Simulation summary

FeNiSe4 (C2/m)
functional: rMS-RPBEl
remark: doubtful: it includes the strain energy of another functional's geometry
energy of formation: -0.17 eV/atom

ordered Cd0.5Zn0.5Te (I-42d)
functional: hybrid DFT (HSE06)
energy of formation: -0.60 eV/atom

GeBiSbTe4 (Cm)
functional: SCAN+rVV10
remark: doubtful: it includes the strain energy of another functional's geometry
energy of formation: -0.08 eV/atom

Ni2Cu13 (P-1)
functional: DFT (r2SCAN)
energy of formation: 0.01 eV/atom

Cs4F3Br (Pmmm)
functional: PET-MAD-S 1.6 (machine-learned potential)
energy of formation: -2.61 eV/atom

tetragonal In2S3
functional: DFT (r2SCAN)
energy of formation: -0.79 eV/atom
measured: formation enthalpy = -0.718 eV/atom (Knudsen mass spectrometry)

HfTi2VO8 (Immm)
functional: vdW-DF2
remark: doubtful: it includes the strain energy of another functional's geometry
energy of formation: -3.29 eV/atom

ordered Hf0.75Ti0.25O2 (Immm)
functional: r2SCAN+D3(BJ)
energy of formation: -3.66 eV/atom

Co4PdAl5 (P4/mmm)
functional: WC
remark: doubtful: it includes the strain energy of another functional's geometry
energy of formation: -0.64 eV/atom

Hf2SnSe6 (C2/m), sheet, 1 layer
functional: DFT (r2SCAN)
remark: doubtful: it includes the strain energy of another functional's geometry
energy of formation: -1.13 eV/atom

LaScCu4 (P6/mmm)
functional: TM
remark: doubtful: it includes the strain energy of another functional's geometry
energy of formation: -0.14 eV/atom

ordered Zn0.25Cd0.25Hg0.5Te (Cm)
functional: DFT (r2SCAN)
remark: doubtful: it includes the strain energy of another functional's geometry
energy of formation: -0.36 eV/atom

NbVO5 (P-1)
functional: DFT (r2SCAN)
energy of formation: -2.69 eV/atom

PdSeO3 (P21/m)
functional: r2SCAN+rVV10
energy of formation: -0.74 eV/atom

LaPdSi2 (Cmcm)
functional: optB88-vdW
remark: doubtful: it includes the strain energy of another functional's geometry
energy of formation: -0.82 eV/atom

Bi4Si3O12 (I-43d)
functional: SCAN+rVV10
energy of formation: -2.18 eV/atom